Calculated properties

r²SCAN run on Pt2Mo-type Ni2V finished: electrical resistivity at 300 K = 14 μΩ·cm
r²SCAN run on ScRu4B4 (I41/acd) finished: nearest-neighbour spacing d(B–B) = 1.77 Å, nearest-neighbour bond length d(Ru–B) = 2.11 Å, nearest-neighbour bond length d(Sc–Ru) = 2.83 Å
HSE06 + SOC run on alpha-Ta2SrO6, p-type transport (remark: The holes are so heavy that they may hop rather than move in bands, which the calculation assumes) finished: Seebeck coefficient at 900 K and a carrier concentration of 1e+18 cm⁻³ = 862 μV K⁻¹, Seebeck coefficient at 900 K and a carrier concentration of 1e+19 cm⁻³ = 664 μV K⁻¹, Seebeck coefficient at 900 K and a carrier concentration of 1e+20 cm⁻³ = 465 μV K⁻¹, Seebeck coefficient at 900 K and a carrier concentration of 1e+21 cm⁻³ = 268 μV K⁻¹
r²SCAN run on jeppeite (Ti6K2O13), at a temperature of 600 K finished: upper cut-off frequency enclosing 50% of the integrated spectral thermal conductivity κ(ω) for 100 nm grains = 89 1/cm, upper cut-off frequency enclosing 90% of the integrated spectral thermal conductivity κ(ω) for 100 nm grains = 371 1/cm
r²SCAN run on Zn2GeSiN4 (I-42m, tetragonal), at a temperature of 600 K finished: heat-carrier mean free path (median) = 110 nm, median speed of heat-carrying phonons = 4.3 km/s, median relaxation time of heat-carrying phonons = 22 ps
r²SCAN+U run on TaFeNi2O6 (R3, rhombohedral), at a temperature of 600 K finished: upper cut-off frequency enclosing 50% of the integrated spectral thermal conductivity κ(ω) for 100 nm grains = 78 1/cm, upper cut-off frequency enclosing 90% of the integrated spectral thermal conductivity κ(ω) for 100 nm grains = 208 1/cm
r²SCAN run on RuSrO3 (P63mc, hexagonal) (remark: has imaginary modes; without LO-TO splitting) finished: top zone-centre optical mode = 698 1/cm
r²SCAN+rVV10 run on ZrNH3F4 (P-1, triclinic) finished: phonon cut-off frequency ν_max = 3577 1/cm, highest LO phonon frequency at Γ = 3577 1/cm, average phonon frequency = 812 1/cm, first-moment Debye temperature = 1557 K, largest phonon band gap = 1708 1/cm, zero-point energy = 151.0 meV/atom
HSE06 + SOC run on C2H4AgN5O5 (Cc, monoclinic), p-type transport (remark: The holes are so heavy that they may hop rather than move in bands, which the calculation assumes) finished: Seebeck coefficient at 600 K and a carrier concentration of 1e+18 cm⁻³ = 793 μV K⁻¹, Seebeck coefficient at 600 K and a carrier concentration of 1e+19 cm⁻³ = 595 μV K⁻¹, Seebeck coefficient at 600 K and a carrier concentration of 1e+20 cm⁻³ = 397 μV K⁻¹, Seebeck coefficient at 600 K and a carrier concentration of 1e+21 cm⁻³ = 199 μV K⁻¹
r²SCAN run on Zn4Pb2Ba4B14O31 (P1, triclinic) finished: spontaneous polarization = 4.9 μC/cm², upper bound on the polarization switching barrier = 6.1 meV/atom, upper bound to the double-well depth of the polar distortion = 5.1 meV/atom, upper bound on the ideal switching field = 52.8 MV/cm, E_nonpolar − E_polar = 5.1 meV/atom
r²SCAN run on AgHg3SbO6 (R-3c) finished: phonon cut-off frequency ν_max = 676 1/cm, average phonon frequency = 280 1/cm, first-moment Debye temperature = 537 K, largest phonon band gap = 118 1/cm, zero-point energy = 52.0 meV/atom, specific heat capacity at constant volume cV (T = 298 K) = 0.242 kJ/(kg K)
r²SCAN+U run on TiTaV2O6 (P1), at 300 K finished: frequency at which the normalised accumulated lattice thermal conductivity reaches 50% = 63 1/cm, frequency at which the normalised accumulated lattice thermal conductivity reaches 90% = 166 1/cm